Calculated properties

Q: What does HISS give for Cl on O's site in amorphous Ga2O3 (at an O site originally bonded to Ga at 1.79 Å, Ga at 1.86 Å, Ga at 1.98 Å) (remark: a learned potential made the glass; not checked against measurements; one site in one model)?
A: The ΔE for filling V_O with ½Cl2 (q = 0 → +1, E_F = E_CBM, negative if favorable) is -0.32 eV.

Task: estimate the r2SCAN+rVV10 result for HfO2 (polar orthorhombic Pca2₁) doped with Be on 3.12% of the cation sublattice and charge-balanced by vacancies on 1.56% of O sites (coherent with the (001) plane of the polar phase at 0% biaxial strain, in its own most stable orientation, one SQS supercell (Hf31BeO63)).
Answer: effective CN of Be 3.0, average length of bonds to Be 1.566 angstrom, effective CN of Hf 6.7, average length of bonds to Hf 2.126 angstrom, effective CN of O 3.3 and average length of bonds to O 2.100 angstrom